Calculated properties

Calculations on LiGd2IrO6 [P2_1/c, #14] with r2SCAN yield an electrons per atom (filled shells, O 2p) of 4.9 and a band centre from the Fermi level (filled shells, O 2p) of -3.67 eV. Calculations on AgSeF6 [Fm-3m, #225] with r2SCAN yield a formation energy of -1.55 eV per atom.